DFT results

B2GP-PLYP-D3(BJ)//ωB97X-D3(BJ) gives gaseous CoCp(CO)(py)⁺ (doublet, cation of: carbonyl(cyclopentadienyl)(pyridine)cobalt) (remark: spin-contaminated) an electronic energy of the quartet relative to the doublet of 0.75 eV.

r2SCAN-D4//ωB97X-D3(BJ) predicts that gaseous CoCp(C2Me2)(CO)⁺ (doublet, cation of: (2-butyne)(carbonyl)(cyclopentadienyl)cobalt) has an electronic energy of the quartet relative to the doublet of 1.07 eV.